Computed values

- BaFe2C2 in I4/mmm, +3% biaxial strain in the (001) plane: revTPSS density of states within about 0.2 eV of the Fermi level 0.503 states/eV per atom
- SnHf₃CGe₃ in No. 156, at the lattice parameters of SnPb₃CGe₃: MS-B86bl density of states within about 0.2 eV of the Fermi level 0.277 states/eV per atom